Q: What does GFN1-xTB (tight binding) give for zinc-blende BP [F-43m] (-1% uniaxial strain along [111])?
A: The energy relative to the unstrained structure is 1.353 meV per atom and the tension-positive uniaxial stress is -3.666 GPa.

Task: estimate the optB88-vdW result for NaCl ((001) biaxial strain, ε = +0.75%).
Answer: energy relative to the unstrained structure 0.127 meV per atom and direction-averaged in-plane stress σip (positive for tension) 0.496 GPa